Calculated properties

EtCpH(ads) on Mo(110), EtCpH: 1-ethylcyclopentadiene; RPBE//rev-vdW-DF2 (remark: the same calculation in rev-vdW-DF2 missed its lab check on binding energies); harmonic free energy of adsorption at 10 Pa (200 °C): 0.58 eV; harmonic free energy of adsorption at 10 Pa (300 °C): 0.89 eV; harmonic free energy of adsorption at 10 Pa (400 °C): 1.19 eV